Simulation summary

## ZnIn₂TeS₃ (P1)
r²SCAN+rVV10 results
Zn 3d orbital occupancy per atom: 10
DOS-weighted average of E − E_VBM over occupied Zn 3d states: -6.53 eV
In 5s orbital occupancy per atom: 1.0
DOS-weighted average of E − E_VBM over occupied In 5s states: -6.32 eV
In 5p orbital occupancy per atom: 1.6
Te 5s orbital occupancy per atom: 1.8

## CrV2Te4 (Cm)
DFT (r2SCAN) results
Te 5p orbital occupancy per atom: 4.5
centroid of the occupied Te 5p PDOS (EF = 0): -3.07 eV

## Pt₃AuAs₈ (R3̄)
DFT (r2SCAN) results
Pt 5d orbital occupancy per atom: 8.7
centroid of the occupied Pt 5d PDOS (EF = 0): -4.72 eV
Au 5d orbital occupancy per atom: 9.3
centroid of the occupied Au 5d PDOS (EF = 0): -6.05 eV
As 4s orbital occupancy per atom: 1.7
centroid of the occupied As 4s PDOS (EF = 0): -11.67 eV

## Ba2Tb2Cu2Ti2O11 (P4/mmm)
r²SCAN+U results
Ti 3d orbital occupancy per atom: 1.9
DOS-weighted average of E − E_VBM over occupied Ti 3d states: -3.85 eV
O 2p orbital occupancy per atom: 5.1
DOS-weighted average of E − E_VBM over occupied O 2p states: -2.67 eV